Simulation summary

FeRh2Al (P4/mmm), on the lattice of FeRh2In by PBEsol+DMFT => theoretical band gap 0.00 eV
Ti2RuNiAs2 (I-42d) by HSE12s => theoretical band gap 0.72 eV
Sr2RuAlO6 (Fm-3m) by LDA (remark: not the ground state) => magnetic moment 0.19 μB per atom
Mn2GeSe4 (I-42m), -2.4% uniaxial deformation along [001] by HSE12s => theoretical smallest direct gap 2.501 eV, hole mass (harmonic mean over directions) 1.098 m_e, largest spin moment on one atom 4.448 μB